## rock-salt ZrC (Fm-3m), geometry optimized at the r²SCAN level
HSE06 hybrid DFT results
⟨v_F⟩: 8.06 ×10⁵ m/s

## SiMe3(OMe) adsorbed on bare Ir(111), molecular adsorption, coverage 0.98 nm⁻²
vdW-DF2 results
remark: the same calculation in r2SCAN+rVV10 missed its lab check
E_ads (negative for stable adsorption): -0.53 eV

## polar orthorhombic (space group No. 29, Pca2_1) HfO2 containing Mo on 12.5% of cation sites and compensating cation-site vacancies on 6.25% of cation sites, fully relaxed, single Hf26Mo4O64 SQS
DFT (PBEsol) results
remark: not checked against measurements
theoretical band-gap energy (counting any defect levels): 2.18 eV

## the Σ19 (331)[1-10] symmetric tilt grain boundary in fcc Ag
r2SCAN meta-GGA results
remark: not checked against measurements
ideal work of separation: 1.61 J/m^2